HISS run on LaFeIrAsP (C222) finished: calculated band gap Eg = 0.00 eV
optB88-vdW run on IrGa4Al (I4/mcm), -3.6% biaxial strain in (001), no Poisson relaxation finished: calculated band gap Eg = 0.00 eV
DFT-HSE06 run on Ga4Al3N3As4 (Imm2) finished: calculated band gap Eg = 0.71 eV
r²SCAN+rVV10 run on RuFeCoGa (F-43m) finished: calculated band gap Eg = 0.00 eV
DFT-HSE06 run on V5Se2S2 (C2/m), +1.2% isotropic strain within the (001) plane finished: calculated band gap Eg = 0.00 eV
DFT-HSE06 run on Al2GaN2As (I4mm) finished: calculated band gap Eg = 0.00 eV
MN12-L run on Mg2HfGeO6 (R3), under uniaxial strain of +3.6% in the [0001] direction finished: calculated band gap Eg = 4.82 eV
AM05 run on chalcopyrite AgAlS2, -1% isotropic strain within the (100) plane finished: calculated band gap Eg = 1.94 eV; vs experiment: unstrained AgAlS2 (chalcopyrite, I-42d): band gap = 3.13 eV
DFT-r2SCAN run on Sr2Cu3O5 (Immm), +0.75% shear deformation between [010] and [001] finished: calculated band gap Eg = 0.00 eV
DFT-PBEsol run on PbGe7SeTe7 (Cm) finished: calculated band gap Eg = 0.24 eV
revM11 run on HfS (I4_1md) (remark: doubtful) finished: calculated band gap Eg = 3.87 eV
DFT-HSE06 run on In7NP6 (I-4m2) finished: calculated band gap Eg = 0.95 eV
DFT-HSE06 run on Ba6NiCu (P-31c) finished: calculated band gap Eg = 0.00 eV
DFT-HSE06 run on Cs2AgInCl6 double perovskite (Fm-3m) finished: calculated band gap Eg = 2.26 eV
SCAN run on Al2TaC2 (C2/m), C2/m atomic arrangement finished: calculated band gap Eg = 0.00 eV
HSE12s run on Cu2ZnGeTe4 (Ama2) finished: calculated band gap Eg = 0.00 eV